DFT results

When the (11-20) surface plane of rhombohedral SrGeF (space group R-3m) (6.1 Å film) is calculated with MS0 (remark: doubtful), the work function Φ is 2.91 eV. When the (10-11) surface of W4Ni9 (space group R-3m) (7.9 Å film) is calculated with DFT-r2SCAN, the work function Φ is 4.75 eV.